First-principles data

[DFT (PBE)] Na3RbF4 (Cmmm), Imma order with 42% unlike pairs: volume per atom = 16 A^3/atom
[DFT-LDA] Sn4S3Se (#65), +1.5% isotropic strain within the (001) plane: volume per atom = 24 A^3/atom
[DFT (PBEsol)] VTaK2O6 (#225) (remark: without LO-TO splitting): highest optical phonon frequency at Γ = 867 1/cm
[DFT-LDA] ZnMgCl4 (#10) (remark: doubtful): hole conductivity effective mass (directional harmonic mean) = 1.850 m_0
[DFT (PBEsol)] KRbTe3 (#36): volume per atom = 38 A^3/atom
[PET-MAD-S 1.6 (machine-learned potential)] Al3GaAs4 (#164), -3.6% isotropic strain within the (11-20) plane: volume per atom = 18 A^3/atom
[EAM (force field)] CuNiTi2 (#11), uniaxially strained by +1.5% along [001]: strain-induced change in total energy = 0.702 meV/atom, axial stress under uniaxial loading (tensile positive) = 1.045 GPa
[CHGNet 0.3.0 (machine-learned potential)] CsCl-type AlCo, +1% isotropic strain within the (001) plane (remark: without LO-TO splitting): highest optical phonon frequency at Γ = 209 1/cm